Calculated properties

## Rb₂MnI₆ in Fm-3m, (111) facet, slab thickness = 6.4 Å
r2SCAN+rVV10 results
VBM depth below vacuum: 5.73 eV

## YbNi₄B in P6/mmm
HSEsol results
density of states within about 0.4 eV of the Fermi energy: 0.618 states/eV per atom

## Zr4SnSe10 in C2/m
r2SCAN+D3(BJ) results
ΔEf: -1.33 eV atom⁻¹

## Mg₃Zr₄ in P6₃/m, (0001) facet, slab thickness = 7.5 Å
rev-vdW-DF2 results
WF: 4.13 eV

## Hf₂SSe₃ in Pmn2₁, 2D slab, thickness 1 layer
optB88-vdW results
electron effective mass: 0.36 m_0

## rutile ruthenium dioxide, (110) facet, slab thickness = 15.8 Å
HSE results
calculated band gap: 0.00 eV
expt.: bulk RuO2 (rutile, P42/mnm): band gap = 0 eV (metallic, no gap)

## Cu₂CdGeS₃Se in Cm
GGA-PBEsol results
remark: without LO-TO splitting
highest optical phonon frequency at Γ: 359 cm⁻¹

## CoCuAl in P2₁/m, (100) facet, slab thickness = 11.5 Å
HSE results
density of states within about 0.2 eV of the Fermi energy: 0.293 states/eV per atom
spin polarization near the Fermi level: -18.29 %
highest spin moment of any atom: 1.950 Bohr magnetons

## LaPd₈Cu₄ in C2/m, neutral Pd-on-Cu antisite (Pd_Cu), 26-atom simulation cell
r2SCAN+SOC results
density of states within about 0.4 eV of the Fermi energy: 0.773 states/eV per atom

## Sc₂SeS in P6₃/mmc, Br substituting for Se (Br_Se), site fraction 1/8
HSE results
density of states within about 0.4 eV of the Fermi energy: 0.330 states/eV per atom

## Ba2AgO4 in I4/mmm, (001) surface, 6.4 Å film
HSE12s results
remark: doubtful: it includes the strain energy of another functional's geometry
surface energy: 0.47 J/m^2

## Ca₂Zn₄AlGe₃ in P-4m2, Cd substituting for Zn (Cd_Zn) (site 3 of 3), site fraction 1/16
r2SCAN+SOC results
remark: doubtful: it includes the strain energy of another functional's geometry
energy of substitution: 0.56 eV

## PdAl in P213, Ge substituting for Al, 1 in 16
rMS-RPBEl results
remark: doubtful: it includes the strain energy of another functional's geometry
energy of substitution: 0.75 eV

## In₈TeS₂Se₅ in P3m1, P substituting for S (P_S) (site 1 of 2), site fraction 1/6
r2SCAN+D3(BJ) results
unit-cell edge length a: 4.039 Å
lattice constant c: 33.47 Å
mean distance between the dopant and its 3 nearest neighbours: 2.522 Å
lattice volume change on a per-atom basis: -0.136 %

## ZrGeO4 in C2/c, Fe substituting for Zr, 1 in 4
r²SCAN results
unit-cell edge length a: 6.821 Å
unit-cell edge length b: 10.66 Å
lattice constant c: 4.819 Å
mean distance between the dopant and its 8 nearest neighbours: 2.183 Å
lattice volume change on a per-atom basis: -1.283 %

## RbGeF₂Cl in P2₁/m
HSE results
ΔEf: -2.16 eV atom⁻¹